- the aqueous equilibrium [ZrCl(H2O)7]³⁺ + Cl⁻ ⇌ [ZrCl2(H2O)6]²⁺ + H2O: PBE0-D3(BJ)/SMD//B3LYP-D4 with 12 explicit outer waters (remark: the same calculation in ωB97M-V/SMD missed its lab check; the method's mean absolute error on like measurements is 2.2 log units) log₁₀ K_bind (25 °C) -3.9
- displacement of one H₂O from [Zn(H₂O)₆]²⁺(aq) by C₆H₅O⁻(aq) to form [Zn(C₆H₅O)(H₂O)₅]⁺(aq), ligand, in any protonation state: phenolate: PBE0-D3(BJ)/SMD//B3LYP-D4 with 12 explicit outer waters (remark: the same calculation in ωB97M-V/SMD missed its lab check; the method's mean absolute error on like measurements is 2.2 log units) log₁₀ K_bind (25 °C) 3.5
- the aqueous equilibrium [Ni(H2O)6]²⁺ + C2H3N3 ⇌ [Ni(C2H3N3)(H2O)5]²⁺ + H2O, ligand, in any protonation state: 1,2,3-triazole: LC-ωPBE-D3(BJ)/SMD//B3LYP-D4 with no outer waters (remark: the same calculation in ωB97M-V/SMD missed its lab check; the method's mean absolute error on like measurements is 8.8 log units; a structure keeps a stray imaginary mode) log₁₀ K_bind (25 °C) 3.4
- formation of [InCl₄(H₂O)₂]⁻ from [InCl₃(H₂O)₃] and Cl⁻ in water with release of H₂O: PBE0-D3(BJ)/SMD//B3LYP-D4 with 12 explicit outer waters (remark: the same calculation in ωB97M-V/SMD missed its lab check; the method's mean absolute error on like measurements is 2.2 log units) log₁₀ K_bind (25 °C) 1.2
- aqueous equilibrium [Ba(H2O)9]²⁺ + C2H4O7P2⁴⁻ ⇌ [Ba(C2H4O7P2)(H2O)4]²⁻ + 5 H2O, ligand, in any protonation state: 1-hydroxyethane-1,1-diphosphonate: PBE0-D3(BJ)/SMD//B3LYP-D4 with 12 explicit outer waters (remark: the same calculation in ωB97M-V/SMD missed its lab check; the method's mean absolute error on like measurements is 2.2 log units) log₁₀ K_bind (25 °C) 5.4
- binding equilibrium C₆H₅O₇³⁻ + [Mn(H₂O)₆]²⁺ ⇄ [Mn(C₆H₅O₇)(H₂O)₄]⁻ + 2 H₂O (aqueous), ligand, in any protonation state: citrate: ωB97M-V/C-PCM//B3LYP-D4 with no outer waters (remark: the same calculation in ωB97M-V/SMD missed its lab check) log₁₀ K_bind (25 °C) 25.1
- [In(H₂O)₆]^3+ + H₂PO₄^- <=> [In(H₂PO₄)(H₂O)₅]^2+ + H₂O (aqueous), ligand, in any protonation state: phosphate: PBE0-D3(BJ)/SMD//B3LYP-D4 with 12 explicit outer waters (remark: the same calculation in ωB97M-V/SMD missed its lab check; the method's mean absolute error on like measurements is 2.2 log units) log₁₀ K_bind (25 °C) 1.9
- the aqueous equilibrium [CrCl2(H2O)4]⁺ + Cl⁻ ⇌ [CrCl3(H2O)3] + H2O: PBE0-D3(BJ)/SMD//B3LYP-D4 with no outer waters (remark: the same calculation in ωB97M-V/SMD missed its lab check; the method's mean absolute error on like measurements is 8.8 log units) log₁₀ K_bind (25 °C) 8.8
- reaction [In(NH₃)₄(H₂O)₂]³⁺ + NH₃ ⇌ [In(NH₃)₅(H₂O)]³⁺ + H₂O in aqueous solution: ωB97M-V/SMD//B3LYP-D4 with 12 explicit outer waters plus a DLPNO-CCSD(T) correction found without them (remark: the same calculation in ωB97M-V/SMD missed its lab check; the method's mean absolute error on like measurements is 2.3 log units) log₁₀ K_bind (25 °C) 2.8
- reaction [Fe(H₂O)₆]³⁺ + C₂H₃N₃ ⇌ [Fe(C₂H₃N₃)(H₂O)₅]³⁺ + H₂O in aqueous solution, ligand, in any protonation state: 1,2,3-triazole: r2SCAN-D4/SMD//B3LYP-D4 with 12 explicit outer waters (remark: the same calculation in ωB97M-V/SMD missed its lab check; the method's mean absolute error on like measurements is 1.9 log units) log₁₀ K_bind (25 °C) -1.7
- formation of [Sc(NO₃)(H₂O)₅]²⁺ and 2 H₂O from [Sc(H₂O)₇]³⁺ and NO₃⁻ in aqueous solution, ligand, in any protonation state: nitrate: r2SCAN-D4/SMD//B3LYP-D4 with no outer waters (remark: the same calculation in ωB97M-V/SMD missed its lab check; the method's mean absolute error on like measurements is 8.8 log units) log₁₀ K_bind (25 °C) 7.5
- reaction of [Co(H₂O)₆]²⁺ with C₂H₈N₂ in water to give [Co(C₂H₈N₂)(H₂O)₄]²⁺ and 2 H₂O, ligand, in any protonation state: ethylenediamine: ωB97M-V/SMD//B3LYP-D4 with 12 explicit outer waters (remark: this method missed its lab check; the method's mean absolute error on like measurements is 1.8 log units; a structure keeps a stray imaginary mode) log₁₀ K_bind (25 °C) 9.9, ΔG° of reaction at 25 °C -56.7 kJ/mol
- the aqueous equilibrium [Au(H2O)2]⁺ + C6H5N3 ⇌ [Au(C6H5N3)(H2O)]⁺ + H2O, ligand, in any protonation state: benzotriazole: ωB97M-V/SMD//B3LYP-D4 with 12 explicit outer waters (remark: this method missed its lab check; the method's mean absolute error on like measurements is 1.8 log units) log₁₀ K_bind (25 °C) 8.5, ΔG° of reaction at 25 °C -48.5 kJ/mol
- the aqueous equilibrium [Pd(H2O)4]²⁺ + C3H2O4²⁻ ⇌ [Pd(C3H2O4)(H2O)2] + 2 H2O, ligand, in any protonation state: malonate: ωB97M-V/C-PCM//B3LYP-D4 with no outer waters (remark: the same calculation in ωB97M-V/SMD missed its lab check) log₁₀ K_bind (25 °C) 37.0
- displacement of one H₂O from [In(H₂PO₄)(H₂O)₅]²⁺(aq) by H₂PO₄⁻(aq) to form [In(H₂PO₄)₂(H₂O)₄]⁺(aq), ligand, in any protonation state: phosphate: PBE0-D3(BJ)/SMD//B3LYP-D4 with no outer waters (remark: the same calculation in ωB97M-V/SMD missed its lab check; the method's mean absolute error on like measurements is 8.8 log units) log₁₀ K_bind (25 °C) 8.5
- displacement of 3 H₂O from [Zn(H₂O)₆]²⁺(aq) by C₄H₅NO₄²⁻(aq) to form [Zn(C₄H₅NO₄)(H₂O)₃](aq), ligand, in any protonation state: L-aspartate: LC-ωPBE-D3(BJ)/SMD//B3LYP-D4 with no outer waters (remark: the same calculation in ωB97M-V/SMD missed its lab check; the method's mean absolute error on like measurements is 8.8 log units) log₁₀ K_bind (25 °C) 20.9